Computed values

rev-vdW-DF2 predicts that the cyclo-C(CH2CH3)(SiH3)CHCHCHCH adsorption structure on CoSi2(110) with Co/Si surface termination has an intramolecular C–Si bond length of the adsorbed species of 1.93 Å and a max. Si-H bond length (adsorbate) of 1.83 Å.